Computed values

HSE12 predicts that Ca$_3$Al$_2$Si$_2$ (010) (space group Immm) (11.1 Å thin film) (remark: doubtful: it includes the strain energy of another functional's geometry) has a surface energy γ of 0.98 J/m^2.

r²SCAN+rVV10 gives Cl$_\text{Se}$ in orthorhombic SnSe (space group Pnma) (with 12.5% chlorine) a cell length a of 11.74 angstrom, a lattice constant b of 4.082 angstrom, a c-axis lattice parameter of 4.497 angstrom, a mean dopant–neighbour distance over the 3 closest atoms of 3.013 angstrom and a volumetric strain based on volume per atom of -1.238 %.